DFT results

Compound, Space group, Method, Result, measured
Ba2CN2BrCl, Cm, r²SCAN, density 3.933 g/cm³; mean nearest-neighbor separation 2.247 Å; lattice constant a 10.21 Å; length of lattice vector b 4.633 Å; c lattice constant 7.730 Å; β (conventional cell) 96.63 °, -
Ba3P2O8, R-3m, r2SCAN+D3(BJ)-ATM, softest optical mode frequency at q = 0 (negative if unstable) 69.00 1/cm; mean electronic dielectric constant ε_∞ 3.126; direction-averaged n(0) 1.768; linear birefringence (e-ray index minus o-ray index) -0.006, "refractive index = 1.645 (at 589 nm, greatest principal value)"
Rh2CdSn3, Fmmm, HSE06, N(E) within ~0.2 eV of E_F 0.419 states/eV per atom, -
CaHfSiO5, C2/c, r²SCAN, lattice constant a 6.738 Å; length of lattice vector b 8.904 Å; c lattice constant 7.367 Å; density 5.352 g/cm³; mean nearest-neighbor separation 1.799 Å; β (conventional cell) 113.5 °, -